First-principles data

formula	symmetry	theory	K0 [GPa]	lab value
rock-salt lead monotelluride	#225	PET-MAD-S 1.6 (machine-learned potential)	39	bulk modulus 39.8 GPa